First-principles data

Ga4MnPd (P42/mmc), transition: Néel
functional: PBE force theorem, mean field
mean-field Néel temperature by the force theorem: 441 K

Rb2MnGeCl6 (Fm-3m), transition: Néel
functional: PBE force theorem, mean field
mean-field Néel temperature by the force theorem: 51 K

manganese(I) bromide (MnBr) (R-3m), transition: Néel
functional: PBE force theorem, mean field
mean-field Néel temperature by the force theorem: 702 K

Fe2Ga9 (I4/mmm), transition: Néel
functional: PBE force theorem, mean field
mean-field Néel temperature by the force theorem: 332 K

cobalt(III) fluoride (CoF3) (C2/c), transition: Néel
functional: PBE force theorem, mean field
mean-field Néel temperature by the force theorem: 246 K

KLaO6Tc2 (R32), transition: Néel
functional: PBE force theorem, mean field
mean-field Néel temperature by the force theorem: 1066 K

FeIr4Mn (P4/mmm), transition: Néel
functional: PBE force theorem, mean field
mean-field Néel temperature by the force theorem: 1118 K

BaFeCu2As2 (Cmcm), transition: Néel
functional: PBE force theorem, mean field
mean-field Néel temperature by the force theorem: 541 K